First-principles data

crystal & space group & system & method & result \\
\hline
ZrGe & Pnma & -1.5% biaxial strain in the (001) plane & WC & electronic density of states near the Fermi level (within about 0.2 eV) 0.232 states/eV per atom \\
Na2ZnSiSe4 & I-4 & at 6 GPa & r²SCAN & harmonic mean of the directional hole effective masses 0.493 m0 \\
C6H3Cl3 & C2/c, #15 & under biaxial strain of -2.4% in the (001) plane & DSH & calculated band-gap energy 6.62 eV \\
Mg2SbAs3 & Cmc21 & at 1.5 GPa & HSE & calculated smallest direct gap 1.464 eV \\